transition-state theory on r2SCAN+rVV10 run on pristine TiN(100), reaction [C4H9S]* + W(CO)6 → [C4H9S]W(CO)5* + CO at a full inhibitor layer of butanethiol (bound by BuSH → C4H9S* + ½ H2; 5.6 per nm²), 1.78 nm² cell, gas at 10 Pa (remark: not checked against measurements; from a constrained structure, not a true saddle; its electronic state is in doubt; the reference layer relaxed to a lower form; with estimated vibrations) finished: Arrhenius activation energy Ea with the adsorbed state as initial state, T = 250 °C = 4.98 eV, log10 of the first-order pre-exponential factor for reaction of the adsorbed species in s⁻¹ at 250 °C = 10.8, lg(k/s⁻¹) for the reaction starting from the adsorbed state, 250 °C = -37.2